formula; space group; case; functional; remark; effective mass of electrons [mₑ]; lab value
Ge2SnTiO6; Pmm2; -; DFT (PBE); -; 0.47; -
GaTaC2; P63mc; -; DFT (PBEsol); -; 0.41; -
ZrSi5C4Ge2; R3; -; r2SCAN meta-GGA; -; 0.85; -
LiCO2; P21/c; -; LAK; -; 2.51; -
aluminium antimonide; -; -; MS2; -; 0.31; electron mass = 0.29 m_e (conductivity, X minima)
Mg2CdZnS4; P3m1, trigonal; on the lattice of Mg2CdZnSe4; DFT (PBEsol); -; 0.18; -
W3MoSe8; Pmm2; +3% biaxial strain in the (010) plane; GFN1-xTB (tight binding); -; 0.85; -
WMoTe4; -; atomically thin sheet, +0.8% biaxial strain in its plane; DFT (PBE); -; 0.40; -
Ga2AlSb3; P3m1, trigonal; -; DFT-LDA; doubtful: the gap is so narrow that the bands may be inverted; 0.11; -
LaScAl2O6; I-42m, tetragonal; -; r2SCAN meta-GGA; -; 1.28; -
KLaZr2O6; I-42m, tetragonal; -1.2% biaxial strain in the (001) plane; r2SCAN meta-GGA; -; 1.40; -
KNaCl2; P-3m1, trigonal; -; DFT-LDA; -; 0.40; -
WMoS3Se; Cm, monoclinic; -; DFT-LDA; doubtful; 0.63; -
W2Mo2S5Se3; Pm; +2.4% uniaxial strain along [100], other dimensions held; GFN1-xTB (tight binding); -; 0.79; -
BaCaTi2O6; P4/mmm, tetragonal; +1.5% biaxial strain in the (110) plane; GLLB-SC; -; 0.77; -
Li2InAlS4; I-4, tetragonal; -; DFT (PBE); -; 0.37; -
CaGaSiH; P3m1, trigonal; -; DFT (PBE); doubtful: the gap is so narrow that the bands may be inverted; 0.26; -
CsKF2; P4/mmm, tetragonal; -; r²SCAN+D3(BJ); -; 0.49; -
sodium chromium oxide; C2/m, monoclinic; +1.5% biaxial strain in the (001) plane; DFT (PBEsol); doubtful; 1.46; -
Cd3Zn3S5Se; Cm; +1% biaxial strain in the (001) plane; GLLB-SC; -; 0.17; -
TaSbO5; I4mm, tetragonal; -; DFT (PBEsol); -; 0.93; -
Pb6CdSe7; R-3m; -; BLYP; doubtful; 0.14; -
ScGe2SbTe5; P3m1, trigonal; +1.5% biaxial strain in the (0001) plane; r2SCAN meta-GGA; -; 0.25; -
LiSrLaSn3O9; P3m1, trigonal; -; DFT (PBEsol); -; 0.18; -
Al5BN6; R3; +1% biaxial strain in the (0001) plane, other dimensions held; DFT (PBEsol); -; 0.34; -
Ag3PS4; Pmn21; +2.4% biaxial strain in the (001) plane; DFT-LDA; -; 0.22; -
InAl2GaPAs3; Pm, monoclinic; -; RPBE; doubtful; 0.11; -
brookite titanium(IV) oxide; -; -2% uniaxial strain along [001]; DFT-LDA; -; 1.64; unstrained TiO2 (anatase, I41/amd): electron mass = 1 m_e (approximate)
Mg4HfZrO8; C2/m; on the lattice of Mg4HfTiO8; rVV10; -; 1.02; -
K6BiSbO8; P2, monoclinic; -; DFT (PBEsol); -; 0.52; -
WMoSe4; C2/m, monoclinic; -4.5% uniaxial strain along [010]; GFN1-xTB (tight binding); doubtful; 0.67; -
GeTi2O6; C222, orthorhombic; -; DFT-LDA; doubtful; 1.53; -